{"compound": "molybdenum hemicarbide", "space_group": "I4/mcm, #140", "method": "rev-vdW-DF2", "volume [Å³/atom]": 12}
{"compound": "S2 Se2 Sn1 Ti1", "space_group": "P-3m1, #164", "method": "rev-vdW-DF2", "bulk modulus [GPa]": 35}